Calculated properties

* unsupported 6-cation-layer ZrO2 (-111) slab cleaved from the monoclinic P21/c phase, bare slab, 1 Be_Zr + 1 V_O per 44 Å² cell, Be in the topmost cation layer: PBEsol on r²SCAN+rVV10 geometries (remark: the same calculation in r2SCAN+rVV10 missed its lab check) segregation energy of beryllium relative to the middle of the film, negative if favourable -1.881 eV per Be